GaAl2MoSc2 [C2/m], shear strain of +1.8% between the [010] and [100] directions by r2SCAN => density of states within about 0.2 eV of the Fermi energy 0.705 states/eV per atom, energy relative to the unstrained structure 1.532 meV per atom, tangential stress 1.536 GPa
GaIn4PAs4 [R3m], biaxial ε_∥ = +1.5%, (0001) plane by r2SCAN => minimum optical phonon frequency ω_min at the Γ point (imaginary modes negative) 35.02 cm⁻¹
Ca4N2ClI [P-6m2], ε_[11-20] = -1%, uniaxial by GW (G₀W₀@r²SCAN) => calculated bandgap energy 3.79 eV
Cd2BaO3 [P-3m1] by PBEsol (remark: doubtful) => hole eff. mass (directional harmonic avg.) 1.030 m_0
Zn2CdBe3S6 [P3m1] by r2SCAN => minimum optical phonon frequency ω_min at the Γ point (imaginary modes negative) 38.22 cm⁻¹, κ_l,avg (300 K) 10.37 W/mK, κ_L perpendicular to c at 300 K 13.37 W/mK, directionally averaged lattice thermal conductivity at 300 K without isotope scattering 10.82 W/mK
ScTe [P-6m2] by PBEsol => elastic Debye temperature θ_D 319.7 K
ZrTa3Si4Te4 [I4mm], +1.2% biaxial strain in the (001) plane by GAM => density of states within about 0.4 eV of the Fermi energy 0.396 states/eV per atom
Al4RhLaSi2 [P4/mmm], keeping the SrRhAl4Si2 lattice by LDA => density of states within about 0.2 eV of the Fermi energy 0.311 states/eV per atom
ReMo2S5Te [Cm] by rVV10 => average volume per atom 19.9 Å3/atom
V4CN [P-3m1] by HSE06 => ΔH_f -0.83 eV per atom
Ag3CuTi2 [P-6m2], biaxial ε_∥ = +1.5%, (11-20) plane by EAM (force field) (remark: without LO-TO splitting) => top zone-centre optical mode 272 cm⁻¹
AlGa3In3Sb7 [R3m] by PBEsol (remark: without LO-TO splitting) => top zone-centre optical mode 311 cm⁻¹